Q: What does DFT-r2SCAN give for BeAl2Si34C36 in Cm, monoclinic?
A: The K0 is 223 GPa.

Task: estimate the an estimate of Ce³⁺'s light (r2SCAN+U ΔSCF and a learned potential's force constants) result for BaSi2O2N2 in P21/c.
Answer: Ce(III) luminescence Stokes shift (est.) 0.32 eV and estimated PL linewidth of each Ce(III) doublet component at T = 300 K 218 meV